Calculated properties

A neutral silicon-on-tin antisite in SnSi2Ge3 [P3m1] (calculated in a cell of 24 atoms) was studied in optB88-vdW, where its density of states within about 0.4 eV of the Fermi level equals 0.075 states/eV per atom.
Within DFT-PBE, a neutral carbon-site vacancy in cubic niobium carbide (calculated in a cell of 54 atoms) is found to have a density of states within about 0.4 eV of the Fermi level of 0.398 states/eV per atom.
Within DFT-PBE, a neutral Al vacancy (next to 8 Al, 1 Nb, 2 Ta and 1 Ti) in TiTaNbAl9 [Fmm2] (36-atom cell) is found to have a density of states within about 0.4 eV of the Fermi level of 0.382 states/eV per atom.
A neutral carbon-site vacancy (site 4 of 4) in ordered Si2.5Ge0.5C2 [Cm] (calculated in a cell of 30 atoms) was studied in DFT-PBEsol, where its density of states within about 0.4 eV of the Fermi level equals 0.063 states/eV per atom.
Within DFT (LDA), a neutral silicon-on-germanium antisite in WMoGeSi3 [P4mm] (calculated in a cell of 24 atoms) is found to have a density of states within about 0.4 eV of the Fermi level of 0.153 states/eV per atom.
Within DFT (LDA), Pt3CuAl4 [R3] is found to have a density of states within about 0.4 eV of the Fermi level of 0.215 states/eV per atom.
Within r²SCAN+rVV10, a neutral C interstitial in Si4C3Ge [Amm2] (48-atom cell) is found to have a density of states within about 0.4 eV of the Fermi level of 0.037 states/eV per atom.
Substitutional tantalum on the vanadium site in D022 vanadium trialuminide (dopant: Ta, 20%) was studied in DFT (r2SCAN), where its density of states within about 0.4 eV of the Fermi level equals 0.192 states/eV per atom.
A neutral Co vacancy (site 1 of 2) in LiCo2 [P63/mmc] (36-atom cell) was studied in DFT (r2SCAN), where its density of states within about 0.4 eV of the Fermi level equals 0.620 states/eV per atom, its spin polarisation near the Fermi level equals -60.65 %, its net spin moment of the cell equals 38.88 μB and its largest spin moment on one atom equals 2.050 μB.
ZrNbW2N4 [Pmm2] was studied in DFT (r2SCAN), where its density of states within about 0.4 eV of the Fermi level equals 0.241 states/eV per atom.
Substitutional indium on the cadmium site (12-fold site) in KCd13 [Fm-3c] (1 out of 26) was studied in DFT-PBEsol (remark: doubtful: the k-mesh, or the interpolation on it, may be too coarse), where its density of states within about 0.4 eV of the Fermi level equals 0.225 states/eV per atom.
Substitutional nitrogen on the sulfur site (site 4 of 4) in NbMo3S8 [Imm2] (dopant: N, 3.12%) was studied in DFT (r2SCAN) (remark: doubtful: the average over energy may be far from the value at the Fermi level itself, and can even change the other way), where its density of states within about 0.4 eV of the Fermi level equals 0.230 states/eV per atom.
HfTi4N5 [Immm] was studied in WC, where its density of states within about 0.4 eV of the Fermi level equals 0.402 states/eV per atom.
TaNbN2 [Imm2] was studied in r²SCAN+rVV10, where its density of states within about 0.4 eV of the Fermi level equals 0.066 states/eV per atom.
Substitutional indium on the tin site (next to 1 Au and 5 Cu) in AuCu3Sn4 [Cmce] (dopant: In, 6.25%) was studied in PW91 (remark: doubtful), where its density of states within about 0.4 eV of the Fermi level equals 0.291 states/eV per atom.
Within TPSS, Mn2GaAlSn2 [P4mm] is found to have a density of states within about 0.4 eV of the Fermi level of 0.592 states/eV per atom, a spin polarisation near the Fermi level of -8.50 % and a largest spin moment on one atom of 2.773 μB.
SnPb2Ge3 [I-4m2] was studied in DFT-PBEsol (remark: doubtful), where its density of states within about 0.4 eV of the Fermi level equals 0.159 states/eV per atom.
Within DFT (r2SCAN), substitutional barium on the lanthanum site in LaRu3Si2 [P6/mmm] (1 out of 9) is found to have a density of states within about 0.4 eV of the Fermi level of 0.411 states/eV per atom.
Pt3LiPd [P2/m] was studied in DFT (LDA), where its density of states within about 0.4 eV of the Fermi level equals 0.823 states/eV per atom.
Hf substituting for Zr in AlB2-type ZrB2 [P6/mmm] (1 in 8) was studied in DFT-PBE, where its density of states within about 0.4 eV of the Fermi level equals 0.095 states/eV per atom.
A neutral C vacancy (next to 3 Nb and 3 Zr) in ZrNb3C2N2 [P3m1] (32-atom cell) was studied in AM05, where its density of states within about 0.4 eV of the Fermi level equals 0.400 states/eV per atom.
Substitutional iridium on the ruthenium site in Ru2CoNiAl4 [Cmmm] (dopant: Ir, 12.5%) was studied in revTPSS, where its density of states within about 0.4 eV of the Fermi level equals 0.437 states/eV per atom.
Within DFT-PBEsol, substitutional arsenic on the germanium site (site 1 of 3) in BaGe5 [Imma] (dopant: As, 5%) is found to have a density of states within about 0.4 eV of the Fermi level of 0.297 states/eV per atom.
Within DFT-PBEsol, Hf substituting for Zr in ZrNb2CN2 [C2/m] (1 in 5) is found to have a density of states within about 0.4 eV of the Fermi level of 0.399 states/eV per atom.